Simulation summary

compound, space group, system, functional, migration barrier for Ca by vacancies [eV]
trigonal CaPb2F6, P-3, "ion: Ca, by: vacancy, directions: 1", "r2SCAN+rVV10 (on a learned potential's structures, which DFT didn't relax again where its forces were small, with any size correction from that potential's own relaxations)", 0.01